Simulation summary

Q: What does r2SCAN+rVV10 give for the reaction SnH4(g) + H* → SnH3* + H2(g) (exchange with a surface group; the molecule's Sn atom gives one of its own H atoms to the leaving group, and takes the surface's) at a surface Si atom on hydrogen-terminated Si(001)-2×1 surface (2.36 nm² supercell)?
A: The r(Sn-Si), bond formed, in the product geometry is 2.57 Å and the r(Sn-H), bond formed, in the product geometry is 1.71 Å.